First-principles data

Task: estimate the PBEsol on HSE06 geometries result for Zr incorporated on the Hf sublattice neighboring Ca incorporated on the Hf sublattice (Zr_Hf–Ca_Hf) in monoclinic hafnium dioxide (charge -1, spin 1/2, about C1 symmetry, nucleus: Zr with 7 O at 1.95 to 2.30 Å, part of the defect, 3.83 Å from the atom with the most spin) (remark: this charge is never the stable one).
Answer: integrated spin magnetization in the atom's Voronoi volume 0.000 electrons